Computed values

Calculations on Y2NiGaGe5 (space group Amm2) with isotropic Eliashberg theory in r2SCAN yield a superconducting T_c within the isotropic approximation to Eliashberg theory of 2.3 K. With isotropic Eliashberg theory in PBEsol, we obtain for Th2NiC2 (space group I4/mmm) a superconducting T_c within the isotropic approximation to Eliashberg theory of 0.0 K. With isotropic Eliashberg theory in r2SCAN, we obtain for Al₉Ca₅ (space group R-3m) a superconducting T_c within the isotropic approximation to Eliashberg theory of 0.0 K. Calculations on Au₁₃Li₃ (space group Amm2) with isotropic Eliashberg theory in r2SCAN yield a superconducting T_c within the isotropic approximation to Eliashberg theory of 0.0 K. Calculations on Ga₃NiZr₂ (space group Cm) with isotropic Eliashberg theory in r2SCAN yield a superconducting T_c within the isotropic approximation to Eliashberg theory of 0.1 K. Calculations on Ta4Nb4Ru (space group R3) (spin-orbit: if heavy) with Eliashberg theory (on r2SCAN's linear response, with PBEsol's spin-orbit correction) yield a superconducting T_c within the isotropic approximation to Eliashberg theory of 2.4 K, a superconducting transition temperature from anisotropic Eliashberg theory in r2SCAN, including any correction for spin-orbit coupling of 2.5 K, an electron-phonon coupling strength of 0.59, a logarithmic average phonon frequency ω_log in r2SCAN, including any spin-orbit correction of 15.3 meV, an electronic heat capacity coefficient calculated with r2SCAN, after any correction for spin-orbit interaction of 30.71 mJ/(mol K²) and an intrinsic London penetration depth from r²SCAN, with any correction for spin-orbit coupling of 49 nm. Calculations on HfTi2N2 (space group Immm) with isotropic Eliashberg theory in r2SCAN yield a superconducting T_c within the isotropic approximation to Eliashberg theory of 0.3 K. Calculations on Er3CuAl3Si2 (space group P-62m) with isotropic Eliashberg theory in r2SCAN yield a superconducting T_c within the isotropic approximation to Eliashberg theory of 0.3 K. With isotropic Eliashberg theory in r2SCAN, we obtain for Cu₂Ni₄Sr₃P₆ (space group Immm) a superconducting T_c within the isotropic approximation to Eliashberg theory of 1.4 K. Calculations on TaZr₅C₆ (space group C2/m) with isotropic Eliashberg theory in r2SCAN yield a superconducting T_c within the isotropic approximation to Eliashberg theory of 0.2 K. With Eliashberg theory (on r2SCAN's linear response, with PBEsol's spin-orbit correction), we obtain for Sc₄Te₄Se (space group I4/m) (spin-orbit: if heavy) a superconducting T_c within the isotropic approximation to Eliashberg theory of 0.2 K, a superconducting transition temperature from anisotropic Eliashberg theory in r2SCAN, including any correction for spin-orbit coupling of 0.3 K, an electron-phonon coupling strength of 0.38, a logarithmic average phonon frequency ω_log in r2SCAN, including any spin-orbit correction of 15.2 meV, an electronic heat capacity coefficient calculated with r2SCAN, after any correction for spin-orbit interaction of 17.48 mJ/(mol K²) and an intrinsic London penetration depth from r²SCAN, with any correction for spin-orbit coupling of 73 nm. With isotropic Eliashberg theory in PBEsol, we obtain for Ga₄RhLaGe₂ (space group P4/mmm) a superconducting T_c within the isotropic approximation to Eliashberg theory of 1.4 K.